DFT results

YF3(010) with one added YF3 unit, added Y atom (originally bonded to 6 F), cell area 1.66 nm² / r2SCAN+rVV10 / net Bader charge on the Y atom 2.36 e / shortest bond distance from the Y atom to the surface 2.11 angstrom
fluorinated bixbyite Y2O3(111), with 3.1 F per nm², top Y atom (originally bonded to 3 O and 3 F) carrying 1 OCH3 (the surface has 1 F fewer), 1.94 nm² cell / r2SCAN+rVV10 / net Bader charge on the Y atom 2.24 e / net Bader charge of all ligands -0.79 e / outward atomic displacement of Y 0.00 angstrom / shortest bond distance from the Y atom to the surface 2.18 angstrom / CN of Y to the surface (remaining bonds, excluding ligands) 5